Simulation summary

We ran r²SCAN+rVV10 on zinc-blende SnGe (at 2 GPa) and found that its DOS within ~0.2 eV of E_F is 0.008 states/eV per atom.